Task: estimate the DFT (LDA) result for Ac2AsI2 (R-3m, no. 166).
Answer: formation energy -1.51 eV/atom